First-principles data

At the PBEsol level, lead substituting for tin in SrSnS3 (Pnma, No. 62) (1 out of 8) shows a lattice parameter a of 8.090 Å, a b of 3.889 Å, a lattice constant c of 14.16 Å, an avg. dopant–NN distance (6 neighbors) of 2.692 Å and a ΔV_atom/V_atom of 0.586 %.
At the PBEsol level, Li2CPN (Fmm2, No. 42) shows a mean atomic volume of 17.8 Å3/atom.
According to HSE06@PBE, a nanosheet of SbAsO4 has an E_vac − E_VBM of 7.55 eV.
According to SevenNet-l3i5 (machine-learned potential), a neutral oxygen monovacancy (6-fold site) in ordered Na0.5Li0.5AlO2 (C2/m, No. 12) (relative to the pure elements, supercell of 32 atoms) has an E_f of 7.35 eV.
At the PBEsol level, the B2 rhodium aluminide(110) surface (6.4 Å thick) shows a calculated band gap Eg of 0.00 eV.
According to LDA, neutral interstitial hydrogen in GeSi3C3Sn (P3m1, No. 156) (relative to the pure elements, supercell of 32 atoms) (remark: doubtful: it includes the strain energy of another functional's geometry) has an E_f of 0.13 eV.
At the PBEsol level, HfSnC2 (Cm) (remark: doubtful: it includes the strain energy of another functional's geometry) shows an energy of mixing ΔE_mix (reference states: SnC and HfC, both in space group P63mc) of 250.7 meV per atom.
According to PBE, the tantalum diarsenide(100) surface (C2/m, No. 12) (12.2 Å thick) (remark: doubtful: it includes the strain energy of another functional's geometry) has a γ_surf of 1.50 J/m2.
At the r2SCAN level, ordered Hf0.5Zr0.5N (P4/mmm, No. 123) shows a B0 of 277 GPa.
According to SevenNet-l3i5 (machine-learned potential), Si substituting for P in Li2Zn2PAs (R3m) (under +1.2% of biaxial strain in the (0001) plane ({111} on the underlying cubic axes), 1 in 4) has an energy of substitution of 1.35 eV.
According to LDA, the (010) surface of Cu2Al5 (P-1) (5.7 Å film) has a nearest-neighbor distance averaged over all atoms of 2.543 Å, a slab thickness d between the centres of the outermost atoms of 4.916 Å and a shortest interatomic contact of 2.511 Å.
According to PBEsol, N substituting for O (next to 2 W) in K2ZrWO6 (P4/mmm) (8.33% N) (remark: doubtful) has a density of states N(E) averaged over approximately EF ± 0.4 eV of 0.229 states/eV per atom.
At the PBEsol level, FePbGeTaO6 (F-43m, No. 216) shows a density of states N(E) averaged over approximately EF ± 0.4 eV of 0.289 states/eV per atom, a spin polarization near the Fermi level of -10.22 % and a largest local spin magnetic moment μ_spin of 3.553 μB.
At the LDA level, the La2SO6(001) surface (C2/c, No. 15) (8.1 Å thick) shows an electron affinity (EA) of 1.15 eV.
According to PBE, bismuth substituting for cadmium in PbCdTe2 (R-3m, No. 166) (with 25% bismuth) has a lattice parameter a of 4.514 Å, a lattice constant c of 22.23 Å, an avg. dopant–NN distance (6 neighbors) of 3.170 Å and a ΔV_atom/V_atom of 2.382 %.
At the mBJ level, KVH3 (Pm-3m, No. 221) shows a largest local spin magnetic moment μ_spin of 2.624 μB.